First-principles data

* BPt₂₄Sc₈ (space group Pm3̄m): DFT (r2SCAN) formation energy from the elements -1.12 eV per atom
* HfO₁₆Pb₄Ti₃ (space group P2/c): r2SCAN+rVV10 B0 158 GPa
* CaSc8SiS10 (space group P-1): DFT (r2SCAN) mass per unit volume 3.07 g/cc, E_hull (compound itself excluded from the hull) 41 meV atom⁻¹, E_coh per atom 5.50 eV per atom, total density of states (TDOS) at EF 0.26 per eV per atom
* As₂₄BeMg₁₁Si₁₁Sn (space group P1), (010) facet: DFT (r2SCAN) (remark: may be polar) surface formation energy 0.87 J m-2
* trigonal strontium digermanide, (011̄1) facet: DFT (r2SCAN) work function Φ 3.72 eV
* HfLa₃Mg₃NbO₁₂ (space group Ia3̄): hybrid DFT (HSE06) calculated band gap Eg 5.37 eV
* MnSn2V8WO28 (space group P-1): DFT (r2SCAN) mass per unit volume 3.43 g/cc, E_hull (compound itself excluded from the hull) 15 meV atom⁻¹, E_coh per atom 5.72 eV per atom
* C₁₂Hf₁₉Te₅ (space group P3m1): DFT (r2SCAN) mass per unit volume 12.11 g/cc, E_hull (compound itself excluded from the hull) 62 meV atom⁻¹, E_coh per atom 7.13 eV per atom, total density of states (TDOS) at EF 0.27 per eV per atom
* Al₃GeSr (space group P4/mmm), (001) facet: DFT (r2SCAN) surface formation energy 0.44 J m-2
* Mg₂N₆NaTaZr₂ (space group Fddd), (130) facet: DFT (r2SCAN) surface formation energy 1.06 J m-2
* Hg₂MgS₄Zn (space group I4̄2m): r2SCAN+rVV10 shear modulus 18 GPa, modulus of elasticity in tension 50 GPa
* Co₈Ni (space group I4/mmm): DFT (r2SCAN) B0 205 GPa
* AlCNSi (space group P3m1): r2SCAN+rVV10 formation energy from the elements -0.97 eV per atom
* AlFeGaSe₄ (space group I4̄): DFT (r2SCAN) B0 42 GPa
* NaLi2In3Rh4F24 (space group R-3): DFT (r2SCAN) E_hull (compound itself excluded from the hull) 24 meV atom⁻¹, E_coh per atom 3.98 eV per atom
* SrPbAl4O2(BO3)4 (space group P-1): DFT (r2SCAN) formation energy from the elements -2.84 eV per atom
* RhTe₆Zr₂ (space group C2/m), (001) facet: DFT (r2SCAN) work function Φ 5.06 eV
* In₇NaSb₇ (space group P3̄m1): r2SCAN+rVV10 V/N 34.0 Å³ per atom
* Ba3SrTe2Se2 (space group R-3m), (01-18) surface: r2SCAN+rVV10 surface formation energy 0.39 J m-2
* Pd₁₅Te₄ (space group I4̄3d): DFT (r2SCAN) formation energy from the elements -0.19 eV per atom
* Ca3SiO5 (space group R3m): DFT (r2SCAN) mass per unit volume 3.31 g/cc, E_hull (compound itself excluded from the hull) 130 meV atom⁻¹, E_coh per atom 5.96 eV per atom; vs observed: density = 3.22 g/cm³ (rhombohedral)
* Bi₄InO₁₆Sc₃ (space group P2), (110) facet: DFT (r2SCAN) (remark: may be polar) surface formation energy 1.12 J m-2
* BN₃Ni₂Sr₂ (space group P4/mmm): DFT (r2SCAN) formation energy from the elements -0.81 eV per atom
* B₈Ca₂₃O₂₄PtSb₈ (space group P3): r2SCANh (remark: the magnetic order is undecided) magnetization M 0.01 μB per atom
* diamond cubic elemental silicon: DFT (r2SCAN) magnetization M 0.00 μB per atom
* vanadium dioxide fluoride (space group P3₁21): hybrid DFT (HSE06) calculated smallest valence-to-conduction band separation at the same k-point 3.18 eV, mass per unit volume 3.39 g/cc, E_hull (compound itself excluded from the hull) 54 meV atom⁻¹
* InSbTe₃ (space group Pnma): r2SCAN+rVV10 V/N 33.4 Å³ per atom
* Al₂Ga₂MnRh₂ (space group P4mm), (001) facet: DFT (r2SCAN) (remark: on the second side of (001), next to Ga and Mn) dissociative chemisorption energy of H₂ with fragments on neighbouring sites at the r²SCAN level -0.92 eV
* CuGeO₅Si (space group P2₁/c): r2SCAN+U+rVV10 B0 91 GPa
* Ba₃Li₃Lu₂O₉Sc (space group C222₁): hybrid DFT (HSE06) calculated band gap Eg 4.37 eV
* CaNa₂O₄ (space group I4̄2d): hybrid DFT (HSE06) magnetization M 0.00 μB per atom
* KHC₂O (space group P1): hybrid DFT (HSE06) calculated band gap Eg 0.38 eV